First-principles data

* hydroxylated m-HfO<sub>2</sub>(-111) with terminal and bridging OH coverages of 2.3 and 2.3 nm⁻², surface Hf atom (bonded to 6 O, and to Cl of the adsorbate; 1.8 Å below the adsorbate-free surface's top heavy atom; one of 2 alike) beside the adsorbed product of the step O-H* + ZrCl4 → O-ZrCl3* + HCl, adsorbed at an areal density of 0.76/nm²: HSE06 ΔSCF on r2SCAN+rVV10 geometries (remark: its lab check passed, but had no case like this; its calibration, in a metal, may not carry over; the product may have lower forms; less sure for a transition metal in a compound) core-level Hf 4f7/2 binding energy (from the vacuum level of the adsorbate-free surface, calibrated to one measured line) 21.46 eV